Compound; Space group; Case; Method; Remark; Theoretical E_gap [eV]; observed
TiV2B4 (titanium vanadium boride); Immm; -; DFT-r2SCAN; -; 0.00; -
Y2Ru2O7; Fd-3m; -; DFT-r2SCAN; -; 0.13; -
Cr3Si-type V3Ge; -; non-spin-polarized; DFT-r2SCAN; -; 0.00; V3Ge (A15, Pm-3n): band gap 0 eV (a metal, no gap)
As8Te3; R-3m; -; r2SCAN+D4; -; 0.00; -
ordered Cu2Hg0.125Zn0.875GeS4; P-42m; -; r2SCANh; -; 1.47; -
GaN5O14; I-4; -; DD-RSH-CAM with spin-orbit coupling; -; 7.94; -
intermetallic NaAg8Al4; I4/mmm; -; DFT-r2SCAN; -; 0.00; -
CaLaGa3O7; Cmm2; -; DFT-r2SCAN; -; 3.97; -
Na3LiWO5; P-1; -; DFT-HSE06; -; 5.05; -
MoSmO4Br; C2/m; -; DFT-HSE06; 4f levels left out; 2.76; -
ScNb3O9 (scandium niobium oxide); C2/c; -; DFT-r2SCAN; -; 4.13; -
scheelite-type silver pertechnetate; -; -; an optimally tuned hybrid with spin-orbit coupling; -; 3.44; -
Hg3OCl4; P2_13; -; DD-r2SCANH with spin-orbit coupling; -; 3.68; -
Y2HfO5 (yttrium hafnium oxide); Cmcm; -; DFT-HSE06; -; 5.82; -
Ag6SiO8S; I4_1/amd; -; r2SCANh; -; 0.80; -
CaFe2O4-type Gd2BaO4; -; -; DFT-HSE06; -; 4.68; -